Simulation summary

| compound | symmetry | theory | result |
|---|---|---|---|
| monoclinic Ga2MgI8 | C2/m, #12 | r2SCAN + spin-orbit coupling | spin-orbit-induced spin splitting in the valence band 0.00 meV; valence-band spin-splitting coefficient α 0.00 eV Å; spin-orbit-induced spin splitting in the conduction band 0.00 meV; conduction band spin splitting parameter αc 0.00 eV Å |
| SrMg2GaGe | I4mm | r²SCAN | width of the hyperbolic region 0.37 eV; average imaginary part of the interband relative permittivity (800–2500 nm) 12 |